Calculated properties

crystal & symmetry & system & functional & remark & electron work function [eV] \\
\hline
AsHf$_{2}$P & R$\bar{3}$m & (10$\bar{1}$0) surface, 5.3 Å film & DFT-PBEsol & - & 4.13 \\
SrNiCu2 & R-3m & (10-10) surface, 7.1 Å film & WC & - & 3.05 \\
PdBiTe & P213 & (001) surface, 13.3 Å film & DFT-PBEsol & - & 4.40 \\
ZrTe & - & sheet & DFT (LDA) & - & 3.98 \\
GaInScZr & P4mm & (1 1 0) surface, 8.7 Å film & DFT (r2SCAN) & - & 3.77 \\
CuPd$_{2}$Sc$_{3}$ & P$\bar{3}$m1 & (10$\bar{1}$0) surface, 8.0 Å film & DFT-PBEsol & - & 3.44 \\
IrNiO$_{4}$ & I4$_{1}$md & (1 1 0) surface, 4.4 Å film & DFT-PBEsol & - & 6.42 \\
Fe$_{3}$Hf$_{2}$Sn & P6$_{3}$/mmc & (10$\bar{1}$0) surface, 13.1 Å film & MS-B86bl & - & 3.81 \\
Zr2WVC4 & - & (11-20) film, about 8 Å thick, with Hf for the outermost Zr & DFT-PBEsol & - & 3.83 \\
S$_{3}$Se$_{2}$TeZr$_{3}$ & Cm & nanosheet, 1 layer & rev-vdW-DF2 & doubtful & 5.27 \\
BaCoGe$_{2}$Rh & I$\bar{4}$m2 & (1 0 0) surface, 6.1 Å film & DFT-PBEsol & - & 3.42 \\
Ru2Co2CuAl5 & P4/mmm & (110) surface, 8.4 Å film & HISS & - & 4.88 \\